Calculated properties

| formula | system | functional | remark | E$_{seg}$ vs. substitutional solute in bulk Cu (E$_{seg}$ < 0: segregation favored) [eV] |
|---|---|---|---|---|
| Ca at the Σ3 (111)[1-10] symmetric tilt grain boundary in fcc Cu | substituting for Cu 2.1 Å from the boundary plane, one solute atom per 0.66 nm² | r²SCAN | this method missed its lab check | 0.07 |